Computed values

Task: estimate the ωB97X-D3(BJ) result for gaseous SeH(hmds)⁻ (doublet, anion of: (bis(trimethylsilyl)amido)hydridoselenium).
Answer: Se-H distance (center to ligand) 1.463 Å, Se-N distance 2.586 Å and H-Se-N angle 82 degrees